Calculated properties

Ga diffusion in bulk hcp Ru by DFT-PBEsol (remark: the same calculation in r2SCAN missed its lab check) → migration barrier of the pair of substitutional Ga and a vacancy on Ru sites 2.24 eV